PBEsol+D3 gives CO2 (P42/mnm) a calculated lowest direct bandgap of 6.980 eV.